Computed values

At the r2SCAN level, Fe3Ni12Ge (P4/mmm) shows a volume per atom of 10.9 Å3/atom.
At the r2SCAN level, CaIrIn (Pnma) shows a net magnetic moment μ of 0.00 Bohr magnetons per atom.
At the r2SCAN level, Si3P4 (I-42m) shows a density of 2.59 g/cm3, an energy relative to competing phases of 21 meV atom⁻¹ and a cohesive energy of 4.09 eV atom⁻¹.
As measured, Bi2O3 (P21/c) has a band gap of 2.85 eV (α, monoclinic). At the DD-RSH-CAM with spin-orbit coupling level, α-Bi2O3 (P21/c) shows a computed band gap Eg of 3.61 eV.
At the r2SCAN level, Mn4Ir7Ge6 (Im-3m) shows a mean formation energy of a set of vacancies of 1.35 eV.
At the r2SCAN level, CuSn2 (Fm-3m) shows a shear modulus of 13 GPa and an E of 36 GPa.
At the a fit to the RPA's screening (on r2SCAN's bands) level, neodymium hafnate (Nd2Hf2O7) (Fd-3m) shows a screening wavenumber of 1.40 Å⁻¹.
At the r2SCAN level, SrZrNi2As2 (P63/mmc) shows a net magnetic moment μ of 0.00 Bohr magnetons per atom.
According to r2SCAN, ScZrSn (P4/nmm) has a computed band gap Eg of 0.00 eV.
According to HSE06, Sr2BiVO6 (Cmc21) has a net magnetic moment μ of 0.00 Bohr magnetons per atom.
According to r2SCAN, a (110)-oriented surface of gallium monoxide (GaO) (Imm2) has a VBM depth below vacuum of 5.81 eV.
According to HSE06, SnMo2O8 (P2/c) has a computed min. direct gap of 4.06 eV, a computed E_gap with SO coupling of 4.02 eV, a density of 5.39 g/cm3 and an energy relative to competing phases of 62 meV atom⁻¹.
According to r2SCAN, a (111)-oriented surface of YGe64 (P-43m) has a surface energy per unit area of 0.98 J m⁻².
According to r2SCAN+U+rVV10, Pb2Mn3O8 (C2/m) has a volume per atom of 13.0 Å3/atom.
At the r2SCAN+rVV10 level, La5Ge2C2 (Pbam) shows a largest local moment of 0.15 μ_B, a volume magnetization μ0M of 0.00 T, an absolute spin polarisation at the Fermi level of 0.00 % and a lowest energy among non-FM spin configurations, referenced to FM of -8 meV per magnetic atom.
At the r2SCAN level, a (111)-oriented surface of HfRu3B (Pm-3m) shows a work function of 4.97 eV.
According to r2SCAN, Zr7Ta8VC16 (P-1) (NM calculation) has a density of 10.26 g/cm3, a cohesive energy of 8.02 eV atom⁻¹ and an electronic density of states at the Fermi level N(EF) of 0.323 per eV per atom.
At the r2SCAN level, Sr7In3O2 (I4/mmm) shows an average surface energy of the equilibrium crystal shape of 0.50 J m⁻², a Wulff shape flatness of 1.45, an equilibrium crystal shape (ECS) elongation of 1 and a formation energy at a particle size of 5 nm of -1.101 eV atom⁻¹.
According to the study of a defect (r2SCAN, against HSE06's band edges), Na(Bi) in YBiO3 (R3c) has a formation energy of the defect with the Fermi level at mid-gap, under growth conditions that favour it of -0.65 eV.
At the r2SCAN level, Ca2Rh3Si5 (C2/c) shows a shear modulus of 67 GPa and an E of 172 GPa.
According to r2SCAN, galaxite (manganese aluminum oxide) has a volume per atom of 9.8 Å3/atom.
At the r2SCAN level, Bi4WSi5O18 (Pm) shows a ΔEf of -2.26 eV atom⁻¹.
At the r2SCAN level, TaSb3O7 (C2221) shows a density of 6.70 g/cm3, an energy relative to competing phases of 156 meV atom⁻¹ and a cohesive energy of 5.03 eV atom⁻¹.
At the r2SCAN+rVV10 level, a (01-12)-oriented surface of Ag3SnTe3 (R-3) shows a surface energy per unit area of 0.42 J m⁻².